Calculated properties

Formula	Symmetry	System	Method	Remark	Result
o-hafnia	#29	La(Hf)–Ta(Hf) center, most stable geometry for each charge state	r²SCAN	not checked against measurements	defect relaxation volume in charge state -1 at E_F = E_VBM 13.3 Å3; relaxation volume for q = -1, E_F at the CBM 11.5 Å3
4H-silicon carbide	-	P(C)–Ti(Si) center, most stable geometry for each charge state	r²SCAN	not checked against measurements	defect relaxation volume in charge state +1 at E_F = E_VBM 15.5 Å3; relaxation volume for q = +1, E_F at the CBM 15.9 Å3; ∂E^f/∂ε_biax, (001) plane, tensile ε > 0, q = +1, E_F = VBM -581 meV/%; strain sensitivity of the charged-state formation energy at the VBM, q = +1, uniaxial tensile stress along [100], signed per unit tensile strain -232 meV/%